Computed values

| compound | space group | system | method | calculated band gap [eV] |
|---|---|---|---|---|
| P2S3 | #2 | free-standing 2D crystal, 2 layers | PBE0@PBE | 3.6 |
| YInZn2Si2N6 | #1 | - | GW (G0W0@PBEsol) | 3.0 |
| Mg2AsCl | #160 | (11-20) surface plane, 8.7 Å film | GGA-PBEsol | 0.9 |
| In4AlP4Sb | #82 | (100) surface plane, 18.7 Å film | PBE0@PBE | 2.2 |